Computed values

## OH⁻ attack on cluster-modeled low-k organosilicate (Si(OH)2F-CH3) in water with Si-C bond rupture, associative pathway, 3 additional explicit waters, etchant concentration 1 mol/L
r2SCAN-D4/SMD//B3LYP-D4 results
remark: this method missed its lab check
ΔG‡ at 25 °C (maximum rise in G from the reactants or any prior minimum): 133.2 kJ/mol
log10(k_Eyring/s⁻¹) per bond at 25 °C with 1 mol/L etchant: -10.5

## cleavage of the Si–O bond by H2SO4 in water for the SiF3-OSi(OH)3 cluster model of SiO2, microsolvated by 3 additional H2O, c(preassociated etchant) = 1 mol/L, associative path
r2SCAN-D4/SMD//B3LYP-D4 results
remark: this method missed its lab check
ΔG‡ at 25 °C (maximum rise in G from the reactants or any prior minimum): 57.9 kJ/mol
log10 of the reaction rate per bond in 1/s from the Eyring equation at 25 °C with the preassociated etchant complex at 1 M: 2.6

## cleavage by aqueous HF of the Si–N bond of Si(OH)2-NH in cyclic Si(OH)2NH(SiH2NH)2, a cluster model for silicon nitride, associative pathway, 3 additional explicit waters, etchant concentration 1 mol/L
ωB97M-V/SMD//B3LYP-D4 results
remark: this method missed its lab check; ωB97M-V's Si-N barriers are far below those from measured etch rates
ΔG‡ at 25 °C (maximum rise in G from the reactants or any prior minimum): 39.3 kJ/mol
log10(k_Eyring/s⁻¹) per bond at 25 °C with 1 mol/L etchant: 5.9
dilute-limit log k at 25 °C (k = second-order Eyring rate constant per bond in M⁻¹ s⁻¹): 5.9

## aqueous cleavage of the Si-O bond of Si(OSiH3)2(CH3)-OSiH3 (a cluster model of a low-k organosilicate) by water (helped by H2PO4⁻), associative pathway, 3 additional explicit waters, etchant concentration 1 mol/L
r2SCAN-D4/SMD//B3LYP-D4 results
remark: this method missed its lab check
ΔG‡ at 25 °C (maximum rise in G from the reactants or any prior minimum): 84.1 kJ/mol
log10(k_Eyring/s⁻¹) per bond at 25 °C with 1 mol/L etchant: -1.9

## cleavage of the B–O bond by H3PO4 in water for the B(OH)2-OB(OH)2 cluster model of B2O3, associative pathway, 3 additional explicit waters, etchant concentration 1 mol/L
ωB97M-V/SMD//B3LYP-D4 results
remark: this method missed its lab check
ΔG‡ at 25 °C (maximum rise in G from the reactants or any prior minimum): 45.7 kJ/mol
log10(k_Eyring/s⁻¹) per bond at 25 °C with 1 mol/L etchant: 4.8
dilute-limit log k at 25 °C (k = second-order Eyring rate constant per bond in M⁻¹ s⁻¹): 4.8

## Si-Si bond cleavage in Si(OH)3-SiH3 (a cluster model of silicon) by F⁻ in aqueous solution, 1 further explicit water, etchant at 1 mol/L, associative path
ωB97M-V/C-PCM//B3LYP-D4 results
remark: this method missed its lab check; with so few waters the separated reactants lie too high, so the etchant seems too reactive
ΔG‡ at 25 °C (maximum rise in G from the reactants or any prior minimum): 19.7 kJ/mol
log10(k_Eyring/s⁻¹) per bond at 25 °C with 1 mol/L etchant: 9.3

## wet-etch step in which aqueous F⁻ breaks the Hf-O bond of the HfO2 cluster model Hf(OH)3-OHf(OH)3, 1 further explicit water, etchant at 1 mol/L, a path on which the metal first binds the new group
ωB97M-V/SMD//B3LYP-D4 results
remark: this method missed its lab check; the metal has fewer neighbors than in many solids, so may react far more easily than its film; the metal may hold too few waters; with so few waters the separated reactants lie too high, so the etchant seems too reactive; ωB97M-V's barriers on metals are below measured ones; forms with a further bridge, which can be much lower, were left out
ΔG‡ at 25 °C (maximum rise in G from the reactants or any prior minimum): 64.2 kJ/mol
log10(k_Eyring/s⁻¹) per bond at 25 °C with 1 mol/L etchant: 1.6

## cleavage of the In–Sb bond by H3PO4 in water for the InCl2(H2O)-SbH2 cluster model of InSb, 3 additional explicit water molecules, 1 M etchant, pathway in which the metal first binds the incoming group
PBE0-D3(BJ)/SMD//B3LYP-D4 results
remark: this method missed its lab check; the metal has fewer neighbors than in many solids, so may react far more easily than its film; the metal may hold too few waters; ωB97M-V's barriers on metals are below measured ones
ΔG‡ at 25 °C (maximum rise in G from the reactants or any prior minimum): 100.0 kJ/mol
log10(k_Eyring/s⁻¹) per bond at 25 °C with 1 mol/L etchant: -4.7

## Si–N hydrolysis at Si(OH)2-NH in cyclic Si(OH)2NH(SiH2NH) (silicon nitride cluster model, aq, H3PO4-assisted), associative pathway, 3 additional explicit waters, etchant concentration 1 mol/L
ωB97M-V/C-PCM//B3LYP-D4 results
remark: this method missed its lab check; ωB97M-V's Si-N barriers are far below those from measured etch rates
ΔG‡ at 25 °C (maximum rise in G from the reactants or any prior minimum): 17.6 kJ/mol
log10(k_Eyring/s⁻¹) per bond at 25 °C with 1 mol/L etchant: 9.7

## Ge–O bond-breaking reaction in acid hydrolysis of SiGe oxide with H3O⁺(aq), modeled by the Ge(OH)3-OSiH3 cluster, plus 3 explicit H2O, etchant conc. 1 M, proceeding associatively on a path other than the lowest found
ωB97M-V/C-PCM//B3LYP-D4 results
remark: this method missed its lab check; probably too high, as the hydronium must stay beside the bond
ΔG‡ at 25 °C (maximum rise in G from the reactants or any prior minimum): 66.0 kJ/mol

## aqueous cleavage of the Ge-Ge bond of Ge(GeH3)(OH)2-GeH3 (a cluster model of germanium) by HF with HCl, microsolvated by 3 additional H2O, c(preassociated etchant) = 1 mol/L, associative path
ωB97M-V/SMD//B3LYP-D4 results
remark: this method missed its lab check; ωB97M-V's barriers for Ge and SiGe are far above those from measured etch rates
ΔG‡ at 25 °C (maximum rise in G from the reactants or any prior minimum): 139.4 kJ/mol
log10 of the reaction rate per bond in 1/s from the Eyring equation at 25 °C with the preassociated etchant complex at 1 M: -11.6

## Si-O bond breaking by NH2O⁻(aq) in SiO2 modeled as a SiF3-OSi(OH)3 cluster, plus 3 explicit H2O, etchant conc. 1 M, proceeding associatively on a path other than the lowest found
LC-ωPBE-D3(BJ)/SMD//B3LYP-D4 results
remark: this method missed its lab check
ΔG‡ at 25 °C (maximum rise in G from the reactants or any prior minimum): 55.4 kJ/mol

## the aqueous cleavage of the Si-N bond of Si(OH)3-N(SiH3)2 (a cluster model of silicon nitride) by water (helped by H2SO4), 3 further explicit waters, etchant at 1 mol/L, its parts already together, an alternative to the lowest path found, associative path
ωB97M-V/C-PCM//B3LYP-D4 results
remark: this method missed its lab check; ωB97M-V's Si-N barriers are far below those from measured etch rates
ΔG‡ at 25 °C (maximum rise in G from the reactants or any prior minimum): 41.3 kJ/mol

## Si-O bond breaking by OH⁻(aq) in SiO2 modeled as a Si(OH)3-OSi(OH)3 cluster, no further explicit waters, etchant at 1 mol/L, associative path
DLPNO-CCSD(T)/CBS//B3LYP-D4 plus ωB97M-V/SMD solvation results
remark: this method missed its lab check; with so few waters the separated reactants lie too high, so the etchant seems too reactive
ΔG‡ at 25 °C (maximum rise in G from the reactants or any prior minimum): 41.3 kJ/mol
log10(k_Eyring/s⁻¹) per bond at 25 °C with 1 mol/L etchant: 5.6

## oxidation of the Ge–Si bond in Ge(OSiH3)2(SiH3)-SiH3 (a cluster model of native-oxide-covered SiGe) by aqueous peracetic acid, 3 more waters included explicitly, 1 mol dm⁻³ etchant, oxidation proceeds stepwise
ωB97M-V/C-PCM//B3LYP-D4 results
remark: this method missed its lab check; ωB97M-V's barriers for Ge and SiGe are far above those from measured etch rates
ΔG‡ at 25 °C (maximum rise in G from the reactants or any prior minimum): 89.4 kJ/mol
log10(k_Eyring/s⁻¹) per bond at 25 °C with 1 mol/L etchant: -2.9

## the aqueous cleavage of the Si-N bond of Si(NH2)2F-NHSiH3 (a cluster model of silicon nitride) by acid hydrolysis with H3O⁺, 1 further explicit water, etchant at 1 mol/L, an alternative to the lowest path found, associative path
r2SCAN-D4/SMD//B3LYP-D4 results
remark: this method missed its lab check; with so few waters the separated reactants lie too high, so the etchant seems too reactive; ωB97M-V's Si-N barriers are far below those from measured etch rates
ΔG‡ at 25 °C (maximum rise in G from the reactants or any prior minimum): 71.4 kJ/mol

## neutral Si–N hydrolysis of Si(NH2)2F-NHSiH3 (Si3N4 cluster model) in water, 1 further explicit water, in pure water, associative path
LC-ωPBE-D3(BJ)/SMD//B3LYP-D4 results
remark: this method missed its lab check; ωB97M-V's Si-N barriers are far below those from measured etch rates
ΔG‡ at 25 °C (maximum rise in G from the reactants or any prior minimum): 68.9 kJ/mol
log10 k (Eyring, per bond, k in s⁻¹, 25 °C, pure water): 0.7

## the aqueous cleavage of the P-O bond of PH(O)(OCH2CH3)-OCH2CH3 by acid hydrolysis with H3O⁺, 3 further explicit waters, etchant at 1 mol/L, an alternative to the lowest path found, direct path with no adduct
ωB97M-V/SMD//B3LYP-D4 results
remark: this method missed its lab check; a structure keeps a stray imaginary mode; probably too high, as the hydronium must stay beside the bond
ΔG‡ at 25 °C (maximum rise in G from the reactants or any prior minimum): 125.8 kJ/mol

## the aqueous cleavage of the Si-O bond of Si(OH)2F-OSiH3 (a cluster model of SiO2) by HF with H3O⁺, 3 further explicit waters, etchant at 1 mol/L, its parts already together, associative path
ωB97M-V/SMD//B3LYP-D4 results
remark: this method missed its lab check
ΔG‡ at 25 °C (maximum rise in G from the reactants or any prior minimum): 53.1 kJ/mol
log10 of the reaction rate per bond in 1/s from the Eyring equation at 25 °C with the preassociated etchant complex at 1 M: 3.5

## the aqueous cleavage of the Si-C bond of Si(OH)3-CH2SiH3 (a cluster model of SiC or SiCO) by water, 4 further explicit waters, in pure water, an alternative to the lowest path found, dissociative path
ωB97M-V/SMD//B3LYP-D4 results
remark: this method missed its lab check; rough, as a constrained structure stands in for a saddle
ΔG‡ at 25 °C (maximum rise in G from the reactants or any prior minimum): 206.8 kJ/mol

## aqueous cleavage of the Ge-Ge bond of GeH2(GeH3)-GeH3 (a cluster model of germanium) by F⁻ with NH4⁺, direct reaction with 1 M pre-associated etchant without forming an adduct, 3 extra explicit solvent waters
PBE0-D3(BJ)/SMD//B3LYP-D4 results
remark: this method missed its lab check; ωB97M-V's barriers for Ge and SiGe are far above those from measured etch rates
ΔG‡ at 25 °C (maximum rise in G from the reactants or any prior minimum): 157.8 kJ/mol
log10 of the reaction rate per bond in 1/s from the Eyring equation at 25 °C with the preassociated etchant complex at 1 M: -14.8

## the aqueous cleavage of the B-O bond of B(OH)2-OSi(OH)3 (a cluster model of borosilicate glass) by water (helped by HF), 3 further explicit waters, etchant at 1 mol/L, associative path
ωB97M-V/SMD//B3LYP-D4 results
remark: this method missed its lab check
ΔG‡ at 25 °C (maximum rise in G from the reactants or any prior minimum): 55.9 kJ/mol
log10(k_Eyring/s⁻¹) per bond at 25 °C with 1 mol/L etchant: 3.0
dilute-limit log k at 25 °C (k = second-order Eyring rate constant per bond in M⁻¹ s⁻¹): 3.0

## aqueous cleavage of the Si-N bond of SiH3-NHSiH3 (a cluster model of hydrogen-rich nitride or polysilazane) by F⁻, associative pathway, 3 additional explicit waters, etchant concentration 1 mol/L
LC-ωPBE-D3(BJ)/SMD//B3LYP-D4 results
remark: this method missed its lab check; rough, as its top isn't a saddle; ωB97M-V's Si-N barriers are far below those from measured etch rates
ΔG‡ at 25 °C (maximum rise in G from the reactants or any prior minimum): 81.5 kJ/mol
log10(k_Eyring/s⁻¹) per bond at 25 °C with 1 mol/L etchant: -1.5

## aqueous cleavage of the Si-B bond of Si(OH)3-BH3⁻ (a cluster model of boron-doped silicon) by HF2⁻, microsolvated by 3 additional H2O, c(etchant) = 1 mol/L, direct path without an adduct
ωB97M-V/C-PCM//B3LYP-D4 results
remark: this method missed its lab check; continuum solvation is poor at so high a charge
ΔG‡ at 25 °C (maximum rise in G from the reactants or any prior minimum): 113.4 kJ/mol
log10(k_Eyring/s⁻¹) per bond at 25 °C with 1 mol/L etchant: -7.1